| crystal | space group | case | theory | remark | result |
|---|---|---|---|---|---|
| Sn5Si7 | P1 | neutral Cu in an interstitial position, 24-atom supercell, Sn-rich conditions | DFT (PBEsol) | doubtful | E_f 0.79 eV |
| ordered AlP0.5Sb0.5 | R3m | (11-20) surface plane, 4.1 Å thick layer | r2SCAN meta-GGA | - | valence band maximum below the vacuum level 5.77 eV |